crystal & space group & system & theory & remark & mean electron effective mass [m_e] \\
\hline
Mg2Ti2Ir2InAl & P-4m2 & +0.5% biaxial strain in the (001) plane & MVS & doubtful & 0.96 \\